Computed values

| compound | space group | system | functional | remark | result |
|---|---|---|---|---|---|
| V_Sn in free-standing monolayer SnO | - | - | r2SCAN+rVV10 | the same atoms are lower as another defect; an unsure charge correction; such values missed their lab check | charge-state transition level (+2/+1) referenced to the VBM -0.64 eV; charge-state transition level (+2/+1) under the CBM 4.05 eV; defect level ε(+2/+1) with respect to the vacuum level -6.49 eV |
| the reaction CH3C* + O* → CH2C* + OH* on Rh(111) | - | - | r2SCAN+rVV10//rev-vdW-DF2 | not checked against measurements; the slab's lower magnetic state isn't used | ΔE_rxn (species adsorbed separately) 0.43 eV |
| gas-phase ligand exchange between RuCl2(CO)3 and AlH3 to form RuHCl(CO)3 and AlH2Cl | - | - | r2SCAN-D4//ωB97X-D3(BJ) | not checked against measurements | enthalpy of the singlet transition state for step 2 of 2 relative to the separated reactants at 298 K -227.0 kJ mol⁻¹ |
| amorphous Al2O3 with 7.2 F atoms/nm² | - | N atom (bonded to 2 C and Si, and to Al of the surface) of intact adsorbed SiH(NMe2)3, coverage 0.90 per nm² | r2SCAN ΔSCF on r2SCAN+rVV10 geometries | its lab check passed, but had no case like this; one small patch, and a learned potential made the glass; the surface is metastable, as it has a lower form | N 1s core-level binding energy (CLBE, from the surface's pre-adsorption vacuum level, aligned to one measured peak) 405.98 eV |
| rhombohedral indium gallium zinc oxide | R3m | indium-site iron, ordered model, neutral, 5 unpaired electrons, 1e20 defects/cm³ | HSE06 (partly with r2SCAN force constants) + T-matrix and Boltzmann transport | the same calculation in r2SCAN missed its lab check; leaves out scattering by the defect's spin or reorientation; the real, disordered material conducts heat much less well | mean phonon-defect scattering rate at 0.5 THz (mass perturbation only) 0.0037 ns⁻¹; mean phonon-defect scattering rate at 1 THz (mass perturbation only) 0.057 ns⁻¹; mean phonon-defect scattering rate at 1.5 THz (mass perturbation only) 0.30 ns⁻¹; mean phonon-defect scattering rate at 2 THz (mass perturbation only) 0.78 ns⁻¹; mean phonon-defect scattering rate at 3 THz (mass perturbation only) 10 ns⁻¹; mean phonon-defect scattering rate at 4 THz (mass perturbation only) 13 ns⁻¹ |
| silicon-I | - | yttrium on a lattice site, charge 0, spin 1/2, about C1 symmetry, nucleus: Si with 3 Si at 2.32 to 2.35 Å and 1 Y at 2.80 Å, part of the defect and with the most spin | r2SCAN on HSE06 geometries | sensitive to the k-mesh; rough, as it's sensitive to the k-mesh; the isotropic part lacks core polarization | ²⁹Si Fermi contact term -284 MHz; anisotropic ²⁹Si hyperfine constant b (A∥ = a + 2b) -36.0 MHz |
| self-trapped holes (a peroxide at charge +2) in amorphous In-Ga-Zn oxide (In:Ga:Zn = 2:3:1) | - | on atoms within a few Å of an O site at the top of the valence band, originally bonded to Ga at 1.79 Å, In at 2.06 Å | r2SCAN | a learned potential made the glass; not checked against measurements, and a related check on crystals missed; a single hole may be bound too weakly; one site in one model; includes a lasting rearrangement of the glass | charge-state transition level (+2/+1) under the CBM 1.08 eV; charge-state transition level (+1/0) under the CBM 1.45 eV; charge-state transition level (+2/+1) referenced to the VBM 0.51 eV; charge-state transition level (+1/0) referenced to the VBM 0.14 eV |
| Cl located at the Σ5 (001) twist grain boundary of fcc Ir | - | substituting on the most compressed Ir site, one solute atom per 0.74 nm² | r2SCAN | this method missed its lab check | E_seg relative to a substitutional site in bulk Ir (negative if bound) -0.03 eV |